First-principles data

According to r2SCAN+rVV10 and r2SCAN, InAl4Sb5 [Imm2] (remark: signs depend on the cell's orientation) has a piezoelectric strain tensor component d$_{15}$ of 2.4 pC/N, a piezoelectric strain tensor component d$_{24}$ of -1.9 pC/N, a piezoelectric strain tensor component d$_{31}$ of 1.0 pC/N, a piezoelectric strain tensor component d$_{32}$ of -1.1 pC/N and a piezoelectric strain tensor component d$_{33}$ of 0.1 pC/N.